Computed values

| Formula | Symmetry | Case | Method | Remark | log10 permeability in atoms/(m·s) at 100 °C | log10 permeability in atoms/(m·s) at 400 °C | log10 permeability in atoms/(m·s) at 800 °C |
|---|---|---|---|---|---|---|---|
| Al2Pt | Fm-3m | interstitial N diffusion, NH3 and H2 partial pressures of 1 bar each, dilute-solution approximation, compound formation neglected | r²SCAN+rVV10 + harmonic transition-state theory on rescaled r²SCAN geometries and vibrations | not checked against measurements; a lower, broken-up form of the interstitial isn't counted | -7.2 | 6.8 | 13.5 |
| NiAl | Pm-3m | P migration by the interstitial mechanism, under 1 bar each of PH3 and H2, as if the solution stayed dilute and no compound formed | r²SCAN+rVV10 + harmonic transition-state theory on rescaled r²SCAN geometries and vibrations | not checked against measurements | -34.5 | -8.8 | 3.2 |